DFT results

When SnGeO4 [Pnc2] is calculated with PBE, the computed band gap is 1.01 eV.